## InSe (I4/mcm)
r²SCAN+rVV10 results
net magnetic moment μ: 0.0 μB per atom

## AlNbO3 (Cm)
HSE06 results
calculated E_g^dir: 2.38 eV
calculated band gap in the presence of spin-orbit coupling: 2.30 eV

## Cs2O (Fd-3m)
r²SCAN+rVV10 results
net magnetic moment μ: 0.0 μB per atom

## Al5N3O3 (Pmm2)
r2SCAN results
ion-clamped dielectric constant (r²SCAN): 3.36

## CrFe2Co4Pt9 (P4/mmm), (112) surface
r2SCAN results
γ_surf: 2.1 J m⁻²

## AgAlBaMnS4 (I-4)
HSE06 results
calculated E_g^dir: 2.57 eV
calculated band gap in the presence of spin-orbit coupling: 2.57 eV
mass per unit volume: 4.05 g/cm³
ΔE vs. competing phases: 23 meV atom⁻¹

## Al2BaCu11 (Ibam)
r2SCAN results
net magnetic moment μ: 0.0 μB per atom

## CaTaO3 (Pnma)
r2SCAN results
calculated band-gap energy: 0.0 eV

## B2HfMgO6 (R-3)
HSE06 results
calculated band-gap energy: 6.8 eV

## Ba6Na4Rb2Sr3Te12 (P-3m1)
G0W0 with spin-orbit coupling results
calculated band-gap energy: 3.2 eV

## C2Ge2TaTi2 (R-3m)
r2SCAN results
bulk modulus: 172 GPa

## Cs8RaTi2O9 (P1)
r2SCAN results
atomic volume: 26 Å3/atom